Relaxed structures from a DFT study of these cases:
- an O vacancy with added 2 H near the interface of Si4O5N2 on Si(001)
- an O vacancy near the interface of Si4O5N2 on Si(001)

They can include metastable forms and reference structures, such as a clean host or a free molecule. Learned potentials proposed many of the starting structures, and made any amorphous part.

A periodic cell (H8N22O53Si154, charge +2), relaxed in r2SCAN:
237
Lattice="11.5491 0 0 0 11.5491 0 -0.5436 -0.5228 28.8671" pbc="T T T"
O 10.905 7.296 0.169
O 0.39 11.337 0.313
O 3.302 11.316 0.342
Si 10.294 11.412 0.489
Si 2.193 3.542 0.636
Si 9.29 3.842 0.585
O 5.148 6.013 0.6
Si 4.946 11.246 0.627
Si 4.569 7.523 0.657
Si 5.202 3.275 0.82
Si 9.458 7.438 1.002
Si 2.266 7.577 1.01
Si 1.84 11.341 1.124
Si 9.552 1.78 1.814
O 5.544 8.061 1.85
Si 5.466 5.224 2.041
Si 1.779 5.51 2.014
Si 9.536 9.572 1.957
Si 5.486 1.452 2.14
Si 1.828 1.822 2.236
Si 9.359 5.513 2.242
Si 5.526 9.65 2.298
Si 1.809 9.404 2.384
Si 7.58 1.71 3.267
Si 11.343 1.85 3.41
Si 11.392 5.546 3.42
Si 7.375 5.6 3.426
Si 7.609 9.647 3.394
Si 3.632 5.543 3.498
Si 11.322 9.452 3.508
Si 3.692 1.713 3.627
Si 3.675 9.557 3.744
Si 7.488 3.641 4.735
Si 7.488 7.604 4.707
Si 7.576 -0.074 4.824
Si 11.351 7.486 4.803
Si 11.355 11.439 4.786
Si 3.688 3.674 4.914
Si 11.368 3.694 4.861
Si 3.69 7.494 4.868
Si 3.638 11.437 5.058
Si 9.4 7.523 6.128
Si 1.736 3.675 6.233
Si 5.635 3.664 6.212
Si 9.404 3.695 6.161
Si 1.726 7.526 6.178
Si 5.629 7.547 6.179
Si 5.655 11.419 6.23
Si 9.467 11.435 6.198
Si 1.658 11.428 6.254
Si 5.641 5.618 7.547
Si 9.415 5.623 7.536
Si 1.706 9.462 7.529
Si 9.443 9.463 7.504
Si 1.717 1.774 7.612
Si 5.621 1.765 7.597
Si 9.446 1.788 7.571
Si 1.74 5.62 7.572
Si 5.613 9.466 7.551
Si 3.673 1.754 8.919
Si 7.529 1.77 8.949
Si 3.692 5.628 8.909
Si 7.526 5.626 8.943
Si 11.35 5.629 8.919
Si 3.643 9.483 8.865
Si 7.535 9.462 8.905
Si 11.352 9.473 8.896
Si 11.355 1.779 8.954
Si -0.178 -0.17 10.294
Si 3.658 -0.177 10.268
Si 7.527 -0.177 10.288
Si -0.18 3.696 10.289
Si 3.684 3.678 10.26
Si 7.525 3.695 10.289
Si -0.177 7.578 10.271
Si 3.658 7.586 10.251
Si 7.532 7.562 10.294
Si 5.571 -0.172 11.628
Si 1.765 3.66 11.627
Si 5.593 3.692 11.636
Si 9.446 3.665 11.632
Si 5.57 7.64 11.619
Si 9.468 7.587 11.642
Si 1.758 -0.176 11.664
Si 9.447 -0.161 11.651
Si 1.745 7.552 11.65
Si 9.51 5.616 12.901
Si 5.525 5.688 12.887
Si 1.743 1.75 13.033
Si 5.593 1.736 12.98
Si 9.42 1.747 13.018
Si 1.753 5.582 12.964
Si 1.799 9.459 13.063
Si 5.636 9.524 13.086
Si 9.424 9.495 13.057
Si 7.52 5.783 14.062
Si -0.158 5.446 14.324
Si 3.649 5.656 14.349
Si -0.209 1.681 14.381
Si 7.482 1.721 14.38
Si 3.697 1.773 14.37
Si -0.168 9.452 14.361
Si 3.717 9.489 14.49
Si 7.549 9.63 14.52
Si 7.323 3.857 15.284
Si -0.142 7.414 15.561
Si 7.535 7.559 15.605
Si 3.684 3.724 15.722
Si -0.211 -0.226 15.8
Si 3.739 -0.088 15.815
Si 11.208 3.543 15.808
Si 3.814 7.499 15.846
Si 7.622 -0.011 16.057
Si 9.031 3.863 16.774
Si 5.641 4.432 16.831
Si 9.473 7.106 16.822
Si 1.743 7.756 16.825
Si 1.733 0.006 17.05
H 1.728 1.687 17.006
Si 1.725 3.344 16.977
Si 5.811 6.79 16.98
Si 5.587 -0.03 17.309
N 9.276 5.438 17.411
Si 9.671 -0.046 17.493
H 1.599 9.094 17.503
O 8.299 2.758 17.8
O 5.356 10.095 18.158
N 5.653 1.335 18.443
O 6.044 3.944 18.373
O 10.253 1.127 18.518
O 6.279 6.958 18.534
N 9.817 7.621 18.457
O 9.493 10.217 18.465
Si 6.903 2.586 18.638
O 1.986 3.619 18.552
Si 9.698 5.979 18.967
Si 1.841 -0.07 19.455
O 11.102 5.347 19.45
O 3.352 8.69 19.48
Si 9.396 8.931 19.456
Si 4.429 9.923 19.501
N 3.567 -0.113 19.591
Si 4.552 1.301 19.82
Si 7.138 7.043 19.918
Si 10.848 1.346 20.037
N 1.038 1.472 19.964
N 7.8 8.647 20.013
O 7.412 2.3 20.13
Si 1.935 3.002 20.08
N 8.476 5.898 20.132
N 1.199 10.041 20.226
O 1.315 7.057 20.487
N 3.492 2.494 20.603
Si 2.096 8.53 20.551
O 7.553 -0.325 20.798
Si 0.431 5.67 20.783
O 10.345 9.064 20.81
O 5.402 9.675 20.765
O 10.536 0.032 20.907
O 10.151 2.54 20.884
O 1.342 4.283 20.957
H 6.132 6.825 20.956
Si 7.004 9.724 21.067
Si 7.065 1.159 21.257
Si -0.173 10.257 21.261
N 5.382 1.13 21.362
Si 9.016 5.636 21.748
H 2.611 8.6 21.92
N 10.76 5.868 22.018
H 2.929 0.479 22.101
Si 3.899 1.579 22.108
O 8.628 4.148 22.247
Si 9.27 2.669 22.275
O 8.028 1.628 22.462
O 8.095 6.701 22.546
O 7.288 9.26 22.6
O 0.407 10.45 22.764
Si 7.219 7.808 23.328
O 5.633 7.417 23.375
O 10.216 2.421 23.55
O 3.958 2.029 23.666
Si 10.972 6.165 23.718
H 1.218 4.679 23.778
O 10.821 7.751 24.063
Si 0.981 10.921 24.24
H 7.072 4.375 24.333
N 0.867 5.462 24.315
O 2.506 -0.066 24.378
O 9.646 5.543 24.441
O 3.224 8.089 24.357
Si 4.703 7.502 24.701
O 0.079 0.597 24.763
Si 3.578 1.028 24.94
N 7.837 7.744 24.923
Si 10.466 1.689 24.972
N 7.11 4.947 25.165
N 0.876 9.489 25.156
Si 8.387 6.077 25.319
Si 10.901 8.757 25.344
O 4.907 0.253 25.439
O 4.596 6.015 25.377
O 9.787 9.923 25.415
O 9.173 0.927 25.581
Si 2.196 8.507 25.564
N 5.379 8.607 25.834
O 10.907 2.839 26
Si 1.351 5.553 25.977
Si 7.06 8.822 26.043
N 7.269 10.543 26.029
O 3.024 1.947 26.146
Si 5.733 5.135 26.165
O 1.804 7.081 26.23
Si 8.893 11.018 26.23
O 2.478 4.47 26.402
Si 5.933 -0.092 26.665
O 10.861 7.918 26.72
O 2.962 9.383 26.674
N 5.099 3.662 26.793
N 8.87 6.14 26.945
Si 3.404 3.285 27.015
N 0.012 5.267 27.028
Si 4.457 9.093 27.184
O 6.492 1.287 27.309
Si -0.405 3.637 27.374
O 6.289 6.023 27.419
Si 10.454 6.514 27.431
O 7.46 8.37 27.558
O 9.235 11.021 27.823
Si 6.088 2.746 27.921
Si 7.623 6.781 27.946
N 5.105 10.528 27.897
O 0.732 2.818 28.174
O 4.376 7.881 28.233
O 9.928 3.637 28.408
O 7.452 3.435 28.457
H 1.199 7.314 28.527
N 3.195 2.978 28.734

A periodic cell (H8N22O53Si154), relaxed in r2SCAN:
237
Lattice="11.5491 0 0 0 11.5491 0 -0.5436 -0.5228 28.8671" pbc="T T T"
O 10.903 7.298 0.169
O 0.391 11.339 0.3
O 3.301 11.316 0.329
Si 10.296 11.412 0.494
Si 2.19 3.546 0.64
Si 9.29 3.841 0.592
O 5.144 6.017 0.596
Si 4.943 11.243 0.632
Si 4.565 7.527 0.66
Si 5.198 3.277 0.827
Si 9.458 7.443 1.01
Si 2.264 7.584 1.017
Si 1.841 11.342 1.122
Si 9.554 1.779 1.815
O 5.544 8.063 1.849
Si 5.463 5.229 2.042
Si 1.78 5.516 2.01
Si 9.542 9.576 1.962
Si 5.481 1.45 2.137
Si 1.829 1.82 2.227
Si 9.359 5.515 2.242
Si 5.526 9.655 2.295
Si 1.812 9.417 2.386
Si 7.577 1.713 3.268
Si 11.347 1.85 3.413
Si 7.374 5.603 3.428
Si 11.395 5.552 3.423
Si 7.609 9.648 3.397
Si 3.633 5.552 3.5
Si 11.329 9.45 3.517
Si 3.688 1.717 3.629
Si 3.682 9.561 3.749
Si 7.488 3.644 4.737
Si 7.488 7.605 4.713
Si 7.575 -0.071 4.827
Si 11.348 7.489 4.811
Si 11.355 11.443 4.79
Si 3.688 3.68 4.912
Si 11.372 3.698 4.856
Si 3.689 7.502 4.874
Si 3.636 11.445 5.059
Si 9.401 7.521 6.138
Si 9.469 -0.11 6.202
Si 1.738 3.678 6.236
Si 5.632 3.669 6.212
Si 9.41 3.697 6.159
Si 1.727 7.526 6.188
Si 5.63 7.547 6.188
Si 5.653 11.425 6.234
Si 1.661 11.432 6.261
Si 9.413 5.619 7.545
Si 1.704 9.466 7.537
Si 9.44 9.465 7.51
Si 1.717 1.782 7.618
Si 5.62 1.775 7.601
Si 9.45 1.798 7.573
Si 1.738 5.62 7.58
Si 5.642 5.616 7.557
Si 5.611 9.471 7.554
Si 3.673 1.759 8.928
Si 7.535 1.782 8.949
Si 3.691 5.627 8.92
Si 11.349 5.626 8.93
Si 3.644 9.487 8.873
Si 7.535 9.467 8.909
Si 11.351 9.475 8.904
Si 11.357 1.783 8.964
Si 7.528 5.614 8.954
Si -0.18 -0.166 10.303
Si 3.658 -0.17 10.275
Si 7.524 -0.158 10.279
Si -0.18 3.697 10.307
Si 3.683 3.68 10.278
Si 7.526 3.691 10.32
Si -0.179 7.579 10.278
Si 3.655 7.588 10.259
Si 7.526 7.556 10.289
Si 5.584 -0.167 11.624
Si 9.436 -0.158 11.65
Si 1.764 3.665 11.65
Si 5.575 7.633 11.618
Si 9.459 7.584 11.637
Si 1.761 -0.18 11.672
Si 5.587 3.691 11.665
Si 9.456 3.667 11.666
Si 1.742 7.558 11.661
Si 9.523 5.633 12.927
Si 5.511 5.695 12.912
Si 1.747 1.744 13.046
Si 5.577 1.722 13.005
Si 9.436 1.736 13.044
Si 1.75 5.592 12.985
Si 9.415 9.498 13.034
Si 1.799 9.466 13.078
Si 5.638 9.528 13.068
Si 7.519 5.795 14.068
Si -0.2 9.423 14.341
Si -0.187 1.683 14.416
Si 7.483 1.727 14.384
Si 3.683 1.766 14.412
Si -0.151 5.504 14.364
Si 3.639 5.688 14.382
Si 3.755 9.454 14.471
Si 7.549 9.614 14.507
Si 7.323 3.866 15.289
Si -0.047 7.477 15.618
Si 7.531 7.557 15.628
Si 3.659 3.742 15.732
Si -0.208 -0.267 15.791
Si 3.717 -0.141 15.819
Si 11.245 3.571 15.813
Si 3.686 7.542 15.885
Si 7.615 -0.02 16.046
Si 9.054 3.868 16.755
Si 5.628 4.453 16.82
Si 9.52 7.117 16.793
H 1.776 1.731 17.019
Si 1.738 3.254 17.004
Si 5.742 6.824 16.955
Si 1.73 11.048 17.058
Si 1.702 7.666 17.218
Si 5.577 -0.04 17.299
H 1.716 9.377 17.273
N 9.298 5.441 17.399
Si 9.669 -0.061 17.471
O 8.303 2.769 17.789
O 5.382 10.101 18.188
N 5.65 1.34 18.431
O 6.043 3.953 18.365
O 10.235 1.116 18.505
O 6.255 6.965 18.518
N 9.813 7.62 18.456
O 9.488 10.217 18.468
Si 6.902 2.595 18.614
O 1.976 3.67 18.574
Si 9.699 5.982 18.951
Si 1.836 -0.109 19.418
Si 9.395 8.925 19.447
O 11.092 5.346 19.471
O 3.387 8.689 19.522
Si 4.443 9.932 19.52
N 3.566 -0.112 19.59
Si 4.546 1.305 19.8
N 1.043 1.449 19.917
Si 7.126 7.043 19.886
Si 10.856 1.328 20.007
N 7.796 8.643 20.008
O 7.414 2.298 20.111
Si 1.925 2.995 20.06
N 8.468 5.899 20.12
N 1.208 10.016 20.252
N 3.482 2.488 20.601
O 1.33 7.022 20.592
Si 2.104 8.504 20.557
O 7.566 -0.328 20.801
Si 0.428 5.647 20.798
O 10.333 9.061 20.816
O 5.41 9.694 20.795
O 10.55 0.024 20.897
O 10.164 2.521 20.872
H 6.138 6.826 20.944
O 1.315 4.243 20.986
Si 7.015 9.721 21.064
Si 7.066 1.16 21.235
N 5.384 1.135 21.348
Si -0.17 10.244 21.256
Si 9.007 5.626 21.728
H 2.627 8.6 21.924
N 10.744 5.852 22.027
H 2.938 0.461 22.101
Si 3.897 1.571 22.09
O 8.63 4.135 22.234
Si 9.276 2.657 22.253
O 8.028 1.625 22.447
O 8.089 6.672 22.562
O 7.306 9.25 22.6
O 0.382 10.449 22.776
Si 7.222 7.798 23.321
O 5.632 7.417 23.377
O 10.211 2.41 23.543
O 3.954 2.023 23.654
H 1.266 4.732 23.746
Si 10.959 6.156 23.715
O 10.806 7.744 24.065
Si 0.973 10.917 24.237
H 7.073 4.374 24.337
N 0.859 5.461 24.318
O 2.499 -0.069 24.381
O 3.222 8.083 24.361
O 9.649 5.533 24.464
Si 4.703 7.502 24.701
O 0.078 0.595 24.777
Si 3.575 1.028 24.929
N 7.833 7.74 24.923
Si 10.462 1.687 24.967
N 7.109 4.943 25.171
N 0.872 9.483 25.157
Si 8.384 6.077 25.323
Si 10.896 8.752 25.342
O 4.903 0.252 25.434
O 4.598 6.015 25.379
O 9.784 9.919 25.419
O 9.17 0.924 25.579
Si 2.193 8.503 25.566
N 5.376 8.608 25.833
O 10.897 2.838 25.998
Si 1.346 5.55 25.975
Si 7.057 8.822 26.04
N 7.265 10.543 26.027
O 3.026 1.95 26.138
Si 5.733 5.135 26.17
O 1.804 7.078 26.235
Si 8.89 11.017 26.233
O 2.476 4.47 26.398
Si 5.927 -0.092 26.663
O 10.86 7.915 26.72
O 2.961 9.382 26.671
N 5.098 3.663 26.796
Si 3.402 3.285 27.017
N 0.007 5.266 27.025
N 8.865 6.143 26.95
Si 4.455 9.094 27.185
O 6.485 1.288 27.305
Si -0.409 3.634 27.373
O 6.289 6.025 27.421
Si 10.451 6.513 27.433
O 7.457 8.372 27.556
O 9.23 11.02 27.824
Si 6.084 2.746 27.929
N 5.102 10.529 27.894
Si 7.621 6.785 27.953
O 0.732 2.821 28.169
O 4.374 7.879 28.229
O 9.924 3.637 28.405
O 7.452 3.43 28.457
H 1.2 7.32 28.533
N 3.192 2.98 28.731

A periodic cell (H8N22O53Si154, charge +1, net moment 1 μB), relaxed in r2SCAN:
237
Lattice="11.5491 0 0 0 11.5491 0 -0.5436 -0.5228 28.8671" pbc="T T T"
O 10.899 7.299 0.173
O 0.386 11.341 0.316
O 3.3 11.32 0.348
Si 10.29 11.417 0.493
Si 2.187 3.544 0.635
Si 9.285 3.846 0.588
O 5.146 6.014 0.604
Si 4.945 11.251 0.628
Si 4.571 7.527 0.658
Si 5.194 3.275 0.82
Si 9.453 7.443 1.006
Si 2.268 7.577 1.015
Si 1.837 11.342 1.128
Si 9.55 1.784 1.821
O 5.553 8.067 1.845
Si 5.464 5.225 2.046
Si 1.782 5.512 2.023
Si 9.536 9.575 1.966
Si 5.485 1.455 2.144
Si 1.825 1.825 2.239
Si 9.359 5.518 2.247
Si 5.528 9.654 2.3
Si 1.809 9.405 2.388
Si 7.579 1.711 3.274
Si 11.344 1.851 3.416
Si 11.393 5.545 3.428
Si 7.376 5.596 3.434
Si 7.609 9.647 3.403
Si 3.636 5.541 3.507
Si 11.325 9.45 3.514
Si 3.69 1.714 3.629
Si 3.676 9.553 3.747
Si 7.491 3.64 4.747
Si 7.49 7.603 4.717
Si 7.579 -0.074 4.832
Si 11.352 7.488 4.814
Si 11.359 11.437 4.792
Si 3.692 3.672 4.926
Si 11.371 3.695 4.869
Si 3.693 7.495 4.88
Si 3.638 11.435 5.059
Si 9.403 7.521 6.138
Si 1.74 3.669 6.243
Si 5.639 3.657 6.225
Si 9.41 3.687 6.172
Si 1.73 7.523 6.189
Si 5.634 7.544 6.192
Si 5.654 11.417 6.231
Si 9.473 11.432 6.202
Si 1.663 11.425 6.26
Si 9.419 5.618 7.545
Si 1.712 9.461 7.541
Si 9.447 9.464 7.513
Si 1.724 1.769 7.622
Si 5.624 1.755 7.608
Si 9.455 1.781 7.579
Si 1.743 5.616 7.582
Si 5.643 5.614 7.559
Si 5.614 9.47 7.559
Si 3.678 1.741 8.933
Si 3.696 5.622 8.921
Si 11.353 5.622 8.928
Si 3.65 9.483 8.879
Si 7.54 9.473 8.91
Si 11.358 9.471 8.906
Si 7.54 1.741 8.952
Si 11.364 1.766 8.966
Si 7.533 5.618 8.952
Si -0.169 -0.178 10.314
Si 3.662 -0.182 10.292
Si 7.531 -0.182 10.323
Si -0.17 3.687 10.295
Si 3.685 3.669 10.267
Si 7.528 3.668 10.277
Si -0.167 7.573 10.275
Si 3.663 7.583 10.259
Si 7.535 7.569 10.282
Si 9.444 3.635 11.622
Si 1.77 3.651 11.642
Si 5.605 3.667 11.629
Si 5.588 7.646 11.614
Si 9.468 7.595 11.631
Si 1.764 -0.188 11.693
Si 5.573 -0.185 11.665
Si 9.464 -0.179 11.687
Si 1.752 7.547 11.662
Si 9.496 5.606 12.848
Si 5.553 5.677 12.843
Si 5.573 1.736 13.012
Si 9.451 1.742 13.046
Si 1.764 5.578 12.972
Si 1.748 1.742 13.055
Si 1.808 9.446 13.088
Si 5.617 9.504 13.121
Si 9.461 9.473 13.088
Si 7.53 5.773 14.049
Si -0.205 5.444 14.27
Si 3.716 5.648 14.304
Si -0.183 1.688 14.438
Si 7.493 1.717 14.378
Si 3.679 1.776 14.425
Si -0.139 9.395 14.424
Si 3.711 9.438 14.542
Si 7.562 9.614 14.522
Si 7.342 3.852 15.281
Si -0.088 7.351 15.587
Si 7.543 7.544 15.605
Si 3.643 3.762 15.723
Si -0.178 -0.251 15.815
Si 3.716 -0.119 15.829
Si -0.262 3.593 15.822
Si 3.741 7.44 15.874
Si 7.629 -0.017 16.053
Si 9.075 3.859 16.756
Si 5.636 4.429 16.798
Si 9.505 7.086 16.803
Si 1.74 6.722 16.922
Si 1.73 4.282 17.027
Si 5.785 6.783 16.953
Si 1.734 0.134 17.071
H 1.718 1.633 17.074
Si 5.582 -0.034 17.294
N 9.286 5.428 17.42
Si 9.686 -0.044 17.484
O 8.311 2.756 17.776
O 5.365 10.101 18.166
O 6.052 3.944 18.345
H 1.548 7.308 18.261
N 5.658 1.337 18.425
N 9.805 7.626 18.446
O 10.248 1.129 18.518
O 1.998 3.683 18.537
O 6.273 6.952 18.513
O 9.479 10.227 18.464
Si 6.911 2.588 18.608
Si 9.698 5.991 18.966
Si 1.833 -0.061 19.425
Si 9.387 8.937 19.443
O 11.114 5.392 19.467
O 3.34 8.711 19.476
Si 4.421 9.939 19.496
N 3.565 -0.099 19.594
Si 4.545 1.319 19.792
Si 7.128 7.045 19.892
Si 10.858 1.363 20.027
N 1.038 1.498 19.965
Si 1.931 3.036 20.03
N 7.79 8.648 20.005
O 7.418 2.301 20.107
N 8.473 5.906 20.132
N 1.196 10.053 20.239
N 3.49 2.519 20.573
O 1.32 7.083 20.613
Si 2.106 8.561 20.573
O 7.544 -0.324 20.797
Si 0.436 5.686 20.812
O 10.329 9.08 20.805
O 5.391 9.678 20.767
O 10.538 0.053 20.91
O 10.146 2.553 20.877
H 6.131 6.825 20.941
O 1.337 4.295 20.966
Si 6.993 9.725 21.054
Si 7.056 1.168 21.234
N 5.375 1.153 21.344
Si -0.181 10.269 21.25
Si 9.004 5.636 21.743
H 2.668 8.664 21.923
N 10.743 5.864 22.033
H 2.911 0.51 22.087
Si 3.887 1.605 22.076
Si 9.26 2.671 22.26
O 8.616 4.15 22.252
O 8.018 1.633 22.447
O 8.086 6.689 22.564
O 7.28 9.258 22.593
O 0.379 10.448 22.771
Si 7.211 7.81 23.32
O 5.623 7.418 23.379
O 10.198 2.422 23.548
O 3.95 2.04 23.648
Si 10.957 6.164 23.723
H 1.242 4.716 23.76
O 10.807 7.75 24.077
Si 0.969 10.926 24.229
H 7.065 4.387 24.336
N 0.857 5.465 24.322
O 2.495 -0.06 24.372
O 3.215 8.093 24.364
O 9.643 5.541 24.465
Si 4.694 7.509 24.702
O 0.072 0.602 24.769
Si 3.57 1.039 24.916
N 7.825 7.751 24.923
Si 10.457 1.694 24.965
N 7.102 4.953 25.173
N 0.868 9.497 25.16
Si 8.377 6.087 25.32
Si 10.894 8.762 25.348
O 4.896 0.263 25.433
O 4.587 6.024 25.387
O 9.778 9.927 25.425
O 9.167 0.934 25.588
Si 2.185 8.513 25.567
N 5.369 8.616 25.834
O 10.899 2.843 25.999
Si 1.342 5.559 25.978
Si 7.051 8.829 26.04
N 7.26 10.551 26.03
O 3.021 1.958 26.131
Si 5.726 5.144 26.17
O 1.795 7.088 26.237
Si 8.885 11.025 26.233
O 2.471 4.479 26.411
Si 5.921 -0.084 26.657
O 10.856 7.929 26.731
O 2.952 9.387 26.68
N 5.093 3.67 26.798
N 8.86 6.152 26.95
Si 3.397 3.289 27.009
N 0.002 5.274 27.03
Si 4.448 9.099 27.183
O 6.482 1.293 27.307
Si -0.415 3.642 27.37
O 6.282 6.029 27.428
Si 10.446 6.523 27.433
O 7.447 8.38 27.56
O 9.226 11.026 27.829
Si 6.08 2.751 27.922
Si 7.615 6.792 27.949
N 5.096 10.537 27.895
O 0.721 2.826 28.176
O 4.37 7.888 28.235
O 9.917 3.64 28.405
O 7.442 3.436 28.466
H 1.2 7.31 28.533
N 3.188 2.976 28.731

A periodic cell (H8N22O53Si154, charge +1, net moment 1 μB), relaxed in r2SCAN:
237
Lattice="11.5491 0 0 0 11.5491 0 -0.5436 -0.5228 28.8671" pbc="T T T"
O 10.903 7.295 0.174
O 0.389 11.337 0.317
O 3.302 11.317 0.346
Si 10.292 11.413 0.49
Si 2.191 3.539 0.628
Si 9.289 3.842 0.592
O 5.145 6.014 0.605
Si 4.947 11.245 0.628
Si 4.57 7.526 0.662
Si 5.201 3.273 0.82
Si 9.456 7.44 1.006
Si 2.266 7.584 1.014
Si 1.839 11.341 1.128
Si 9.55 1.78 1.821
O 5.544 8.065 1.855
Si 5.463 5.225 2.046
Si 1.779 5.514 2.011
Si 9.535 9.574 1.965
Si 5.485 1.453 2.144
Si 1.825 1.825 2.236
Si 9.356 5.517 2.247
Si 5.524 9.653 2.306
Si 1.809 9.409 2.395
Si 7.578 1.714 3.273
Si 11.343 1.853 3.414
Si 7.373 5.603 3.432
Si 11.393 5.552 3.421
Si 7.607 9.652 3.405
Si 3.629 5.547 3.499
Si 11.322 9.457 3.518
Si 3.688 1.717 3.627
Si 3.675 9.561 3.755
Si 7.487 3.647 4.742
Si 7.486 7.607 4.717
Si 7.574 -0.067 4.835
Si 11.348 7.491 4.813
Si 11.353 11.445 4.799
Si 3.684 3.68 4.917
Si 11.369 3.702 4.861
Si 3.688 7.497 4.88
Si 3.636 11.445 5.066
Si 9.398 7.526 6.138
Si 9.465 -0.102 6.209
Si 1.735 3.681 6.237
Si 5.629 3.673 6.212
Si 9.409 3.701 6.161
Si 1.725 7.53 6.189
Si 5.628 7.55 6.192
Si 5.652 11.434 6.24
Si 1.658 -0.11 6.266
Si 9.413 5.622 7.545
Si 1.705 9.471 7.54
Si 9.439 9.471 7.51
Si 1.716 1.789 7.624
Si 5.615 1.786 7.606
Si 9.448 1.808 7.579
Si 1.736 5.623 7.581
Si 5.636 5.618 7.558
Si 5.609 9.478 7.556
Si 3.671 1.771 8.933
Si 3.687 5.632 8.921
Si 11.347 5.632 8.929
Si 3.644 9.495 8.875
Si 7.532 9.477 8.908
Si 11.348 9.484 8.903
Si 7.53 1.8 8.95
Si 11.354 1.793 8.967
Si 7.525 5.614 8.951
Si -0.18 -0.156 10.3
Si 3.656 -0.159 10.275
Si 7.519 -0.14 10.269
Si -0.18 3.707 10.312
Si 3.678 3.691 10.286
Si 7.523 3.701 10.334
Si -0.18 7.585 10.271
Si 3.651 7.593 10.255
Si 7.522 7.557 10.274
Si 5.584 -0.15 11.62
Si 9.429 -0.135 11.636
Si 5.576 7.636 11.607
Si 9.451 7.589 11.621
Si 1.757 -0.164 11.673
Si 1.761 3.677 11.661
Si 5.578 3.698 11.681
Si 9.459 3.675 11.678
Si 1.739 7.571 11.656
Si 9.529 5.649 12.929
Si 5.501 5.711 12.918
Si 5.563 1.728 13.021
Si 1.748 5.613 12.984
Si 5.649 9.534 13.04
Si 9.388 9.511 12.995
Si 9.446 1.741 13.057
Si 1.746 1.754 13.053
Si 1.795 9.477 13.068
Si 7.519 5.801 14.069
Si -0.24 9.473 14.293
Si -0.176 1.687 14.442
Si 7.483 1.729 14.387
Si 3.667 1.763 14.44
Si -0.143 5.527 14.38
Si 3.627 5.71 14.396
Si 3.777 9.492 14.44
Si 7.545 9.624 14.498
Si 7.321 3.872 15.287
Si -0.105 7.543 15.579
Si 7.53 7.567 15.621
Si 3.646 3.759 15.728
Si -0.174 -0.276 15.807
Si 3.665 -0.157 15.846
Si -0.294 3.591 15.818
Si 3.741 7.592 15.873
Si 7.607 -0.022 16.042
Si 9.054 3.874 16.757
Si 5.62 4.449 16.817
Si 9.507 7.129 16.812
Si 1.713 8.23 16.924
H 1.788 1.751 17.007
Si 1.741 3.247 17.013
Si 5.762 6.819 16.969
Si 1.72 10.692 17.067
Si 5.558 -0.058 17.294
N 9.303 5.45 17.397
Si 9.675 -0.075 17.463
O 8.296 2.775 17.78
H 1.487 7.567 18.227
O 5.381 10.073 18.175
N 5.647 1.323 18.422
O 6.033 3.94 18.355
O 10.218 1.109 18.493
O 6.276 6.952 18.523
N 9.832 7.619 18.464
O 9.49 10.204 18.462
Si 6.896 2.582 18.608
O 1.981 3.678 18.579
Si 9.717 5.979 18.957
Si 1.837 -0.178 19.386
O 11.114 5.348 19.465
O 3.388 8.66 19.533
Si 9.403 8.923 19.458
Si 4.445 9.906 19.513
N 3.567 -0.14 19.572
Si 4.542 1.278 19.795
N 1.053 1.408 19.865
Si 7.142 7.031 19.897
Si 10.867 1.306 19.986
Si 1.926 2.962 20.047
N 7.804 8.632 20.01
O 7.414 2.287 20.102
N 8.485 5.889 20.122
N 1.231 9.979 20.303
N 3.481 2.46 20.595
O 1.359 6.995 20.597
Si 2.133 8.482 20.608
O 7.57 -0.341 20.793
Si 0.445 5.621 20.805
O 10.336 9.049 20.826
O 5.415 9.675 20.787
O 10.564 0.002 20.876
O 10.183 2.498 20.861
H 6.148 6.807 20.948
O 1.31 4.205 20.987
Si 7.018 9.711 21.062
Si 7.069 1.147 21.227
N 5.387 1.114 21.34
Si -0.162 10.228 21.274
Si 9.021 5.612 21.732
N 10.758 5.84 22.029
H 2.673 8.552 21.968
H 2.945 0.434 22.1
Si 3.9 1.548 22.084
Si 9.293 2.637 22.241
O 8.65 4.117 22.227
O 8.039 1.611 22.434
O 8.096 6.656 22.563
O 7.31 9.238 22.598
O 0.359 10.454 22.801
Si 7.228 7.786 23.319
O 5.636 7.408 23.379
O 10.226 2.387 23.534
O 3.958 2.007 23.648
Si 10.969 6.146 23.718
H 1.272 4.718 23.758
O 10.815 7.734 24.07
H 7.078 4.363 24.34
N 0.868 5.453 24.324
Si 0.971 10.916 24.254
O 2.501 -0.079 24.387
O 3.225 8.078 24.37
O 9.656 5.523 24.465
Si 4.706 7.496 24.701
O 0.089 0.595 24.814
Si 3.579 1.019 24.925
N 7.838 7.73 24.923
Si 10.462 1.682 24.968
N 7.114 4.935 25.173
N 0.875 9.478 25.168
Si 8.39 6.067 25.321
Si 10.9 8.744 25.344
O 4.906 0.245 25.439
O 4.6 6.01 25.383
O 9.786 9.911 25.422
O 9.167 0.919 25.575
Si 2.196 8.499 25.573
N 5.381 8.602 25.835
O 10.875 2.844 26
Si 1.351 5.547 25.98
Si 7.063 8.814 26.037
N 7.269 10.536 26.03
O 3.031 1.944 26.135
Si 5.737 5.13 26.168
O 1.808 7.074 26.245
Si 8.894 11.012 26.228
O 2.481 4.467 26.408
Si 5.933 -0.098 26.662
O 10.86 7.911 26.726
O 2.964 9.376 26.682
N 5.102 3.657 26.796
Si 3.406 3.278 27.009
N 0.012 5.263 27.034
N 8.869 6.132 26.952
Si 4.461 9.088 27.184
O 6.491 1.28 27.31
Si -0.411 3.633 27.371
O 6.29 6.016 27.426
Si 10.453 6.509 27.435
O 7.461 8.366 27.556
O 9.234 11.021 27.824
Si 6.09 2.741 27.922
Si 7.623 6.779 27.947
N 5.106 10.525 27.899
O 0.732 2.812 28.163
O 4.384 7.879 28.237
O 9.935 3.639 28.425
O 7.456 3.426 28.457
H 1.198 7.328 28.533
N 3.195 2.971 28.731
